Computed values

crystal	space group	system	theory	result
CaHfO3	No. 12	-	HSE	computed smallest direct gap 5.276 eV
triclinic CaGe2O5	-	-2% (100) biaxial strain	GGA-PBEsol	mean in-plane stress, positive in tension -5.896 GPa